Calculated properties

We ran TPSS on PbSnSi4Ge6 in Cm (remark: doubtful: it includes the strain energy of another functional's geometry) and found that its enthalpy of mixing ΔH_mix from the Imm2 end members SnSi2Ge3 and PbSi2Ge3 is 1.493 meV per atom.